DFT results

transition-state theory on optB88-vdW//r2SCAN+rVV10 (no better than guessing on published processes) predicts that the initial uptake of MoO2Cl2 after the inhibitor acetylacetone (enol) (100 Pa; a layer with a one-molecule gap in each cell wherever it stays) on bare Mo(110) vs. amorphous Si3N4 (4.3 nm⁻² NH2, 4.3 nm⁻² NH) (under 10 Pa of precursor) (remark: r2SCAN+rVV10 missed its lab check on sticking probabilities; first steps on ideal surfaces, not a film's selectivity; one patch of a glass that a learned potential made; the limits are for a further step that takes 1 s or no time; the slab has a lower form; this approach missed its lab check on selectivity; uptake on Mo(110) may be too high) has a lower estimate of log10 of the relative uptake rate, Mo(110) vs. Si3N4, at T = 550 °C of 1.9 and an upper bound for the uptake rate on Mo(110) relative to that on Si3N4, as log10, at 550 °C of 6.0.
LC-ωPBE-D3(BJ)/SMD//B3LYP-D4 gives splitting of Si(CH3)(OH)2–OH (a cluster mimicking low-k organosilica) at the Si–O bond by H3PO4 under aqueous conditions (associative pathway, 3 additional explicit waters, etchant concentration 1 mol/L) (remark: this method missed its lab check; the change with temperature is unreliable) a log10 of the pseudo-first-order Eyring rate constant per bond in s⁻¹ at 80 °C and 1 mol/L etchant of 0.1 and a log10 of the pseudo-first-order Eyring rate constant per bond in s⁻¹ at 160 °C and 1 mol/L etchant of 0.5.
PBE0-D3(BJ) gives gaseous [GaMe2(SMe)]2 a permanent dipole moment of 2.61 D, an E_HOMO of -7.02 eV, a calculated energy difference between the LUMO and the HOMO of 6.48 eV, an E_ZPE of 587.2 kJ/mol, a standard entropy S° at 298 K of 603 J/(mol K) and a strongest IR band position (harmonic) of 767 cm^-1.
PBEsol (partly with r2SCAN force constants) + T-matrix gives Co on Si's site in 4H-SiC (P63mc) (4H polytype, hexagonal (h) Si site, charge +1) (remark: not checked against measurements; the defect's scattering is probably a little low; a weak resonance can come from the cell's size; from a small supercell, whose images affect the defect strongly) a resonance frequency for phonon scattering of 6.2 THz.
transition-state theory on r2SCAN+rVV10 gives the reaction Si-H* + RuCp2 → Si-Ru(C5H5)* + CpH (RuCp2 = bis(cyclopentadienyl)ruthenium) on Si(100)-(2×1), with one H on each dimer atom (1.18 nm² cell, gas at 10 Pa) (remark: this method missed its lab check on sticking probabilities) a log₁₀ of the net reaction rate per surface site (s⁻¹) at 150 °C, side reactions ignored of -15.9, a log₁₀ of the net reaction rate per surface site (s⁻¹) at 250 °C, side reactions ignored of -12.3, a log₁₀ of the net reaction rate per surface site (s⁻¹) at 350 °C, side reactions ignored of -10.1 and a log₁₀ of the net reaction rate per surface site (s⁻¹) at 450 °C, side reactions ignored of -8.6.
r2SCAN ΔSCF gives the O atom (of those within 4 Å) whose 1s level changes most at an O vacancy holding one H (charge +1) in amorphous InGaZnO4 (cooled at 270 K/ps) (remark: not checked against measurements; a learned potential made the glass; without the cell's charged background, about 0.2 eV higher per unit of positive charge; some sites include a lasting rearrangement of the glass) an O 1s core-level shift (CLS) averaged over 24 sites and referenced to the mean O binding energy in the defect-free film of 0.13 eV, a lowest O 1s core-level shift among 24 sites, relative to the mean O 1s binding energy of the defect-free film of -0.71 eV, an E_b(O 1s, highest of 24 sites) − E_b(O 1s, defect-free film mean) of 0.75 eV, a site-averaged oxygen 1s core-electron binding energy shift (ΔCEBE) for the 3 sites bonded to 1 gallium and 2 zinc atoms, relative to the oxygen mean in the defect-free film of -0.28 eV, a site-averaged oxygen 1s core-electron binding energy shift (ΔCEBE) for the 3 sites bonded to 2 indium and 1 gallium atoms, relative to the oxygen mean in the defect-free film of 0.34 eV and a mean O 1s binding energy of the 3 sites bound to 2 In, 1 Ga and 1 Zn minus that of all O atoms in the defect-free film of 0.27 eV.
r²SCAN gives cleavage along a (111) plane doped with W at Cu sites in Cu (Fm-3m, no. 225) (1 W per 4 primitive in-plane unit cells (planar density 4.52 × 10¹⁴ cm⁻²), electrically neutral cell, cleaved between layers initially 2.06 Å apart, W on the relaxed fracture surface) a net Bader charge of tungsten of 0.42 e, a minimum W-Cu distance of 2.528 Å, a height of tungsten relative to the outermost substrate atom of 0.07 Å and a local magnetic moment on W of 1.35 μ_B.
HSE06 on r2SCAN+rVV10 geometries gives zinc blende Ga0.75Sc0.25N doped with 25% Al on the cation sites (σ = 0, single SQS configuration, Ga24Sc12Al12N48) (remark: not checked against measurements) a total energy difference with respect to the wurtzite phase of 63.5 meV per formula unit.
rev-vdW-DF2 predicts that the dissociation of adsorbed CoH(PF3)4 into adsorbed Co(PF3)4 and H on PF3-precovered Al/Co-terminated CoAl(110) (1.9 PF3/nm²) (surface cell area 1.6 nm²) (remark: this method missed its lab check on clean surfaces' barriers; the program warned about an electronic state) has an E_a from the adsorbed reactant of 0.42 eV, a transition-state energy referenced to the vapour-phase reactant of -0.27 eV and a ΔE_TS relative to the clean surface (gas-phase reference for both) of -0.04 eV.
harmonic transition-state theory on rev-vdW-DF2 gives the reaction Zn(hfac)* → Zn* + hfac* on Rh(111) (hfac: hexafluoroacetylacetonate) (remark: this method missed its lab check on barriers) a log10 of the forward rate coefficient in s⁻¹ at 200 °C of 10.8, a log10 of the forward rate coefficient in s⁻¹ at 300 °C of 11.2, a log10 of the forward rate coefficient in s⁻¹ at 400 °C of 11.4 and a log10 of the reverse rate constant in s⁻¹ at 300 °C, per site at unit coverages of 11.2.
LAK ΔSCF on r2SCAN geometries predicts that an O atom (neighbours In at 2.08 Å (which has 6 O), In at 2.10 Å (5 O), In at 2.14 Å (5 O); 2.88 Å from the defect) at an O vacancy (charge 0; the missing O was bonded to 3 In; nearest metals In at 1.6 Å, In at 2.0 Å, In at 2.3 Å, In at 3.6 Å and In at 3.6 Å) in amorphous In-Zn mixed oxide with a molar In-to-Zn ratio of 2:1 (remark: not checked against measurements; a learned potential made the glass; it may ionize in a larger cell) has an O 1s BE shift vs. mean O BE of the defect-free film of -0.20 eV.
r²SCAN predicts that an O atom (bonded to 2 In and 2 Zn; 2.53 Å from the defect) at interstitial H (charge -1; as H on metal; nearest metals In at 1.8 Å, In at 2.1 Å, Zn at 2.5 Å, Ga at 2.5 Å and Zn at 3.2 Å) in amorphous multicomponent oxide with In, Ga and Zn cations in a mole ratio of 4:2:3 (remark: not checked against measurements; a learned potential made the glass; usually not the lowest form at this charge; without the cell's charged background, about 0.2 eV higher per unit of positive charge; with the core hole its sign may differ) has an initial-state chemical shift of the O 1s binding energy from its mean in the defect-free film of -0.44 eV and a change in the atom's initial-state O 1s binding energy on introducing the defect of 0.09 eV.
r²SCAN predicts that an interface-adjacent O vacancy in the Al2O3/4H-SiC(0001) heterostructure (0.8 Å into the amorphous Al2O3 from interface 1, the Si face, (0001), of 4H-SiC against Al2O3, total charge +1, reaction: H in the O vacancy → the vacancy + H on a nearby anion) (remark: one path at one site in one model; the products have a lower arrangement; not checked against measurements) has an activation energy of the reverse reaction of 0.10 eV and a reaction energy, ΔE of 2.49 eV.
transition-state theory on RPBE//r2SCAN+rVV10 predicts that the reaction O-InMe2* + NH3 → O-InMe(NH2)* + CH4 (co-reactant's ligand exchange; following O-H* + InMe3 → O-InMe2* + CH4; the grafted In is bonded to one O and one OH of the surface) on α-cristobalite SiO2(101) with 4.9 single silanols per nm² (1.63 nm² cell) (remark: r2SCAN+rVV10 missed its lab check on barriers) has a log10(rate/s⁻¹) per free site from the gas at 1 Torr, 100 °C of -7.1, a log10(rate/s⁻¹) per free site from the gas at 1 Torr, 200 °C of -5.1, a log10(rate/s⁻¹) per free site from the gas at 1 Torr, 300 °C of -3.8, a log10(rate/s⁻¹) per free site from the gas at 1 Torr, 400 °C of -2.9, a log10 of the rate constant in s⁻¹ from the adsorbed state at 100 °C of -4.2 and a log10 of the rate constant in s⁻¹ from the adsorbed state at 200 °C of -0.9.
r2SCAN+rVV10//rev-vdW-DF2 predicts that MoO2Br2 on B/Mo(110) at an B precoverage of 23.2 atoms/nm² (surface cell area 1.12 nm²) (remark: the same calculation in rev-vdW-DF2 missed its lab check on clean surfaces) has an adsorption energy E_ads (negative = bound) of -0.58 eV.
GGA-PBEsol predicts that an anatase TiO2 supercell of 12 formula units with 2 Ti replaced by Er and 1 O vacancy (lowest-energy arrangement identified, zero stress, space group P1, ideal anatase setting with a ≤ b, monodomain, clamped (constant-strain) response at 0 K) (remark: the same calculation in r2SCAN+rVV10 missed its lab check; the cell is polar, so this may be a frozen ferroelectric's response) has an average static dielectric constant of 35.6, an ε_s along a of 54.4, a static relative permittivity along the b axis of 29.6 and a static k value in the c direction of 22.8.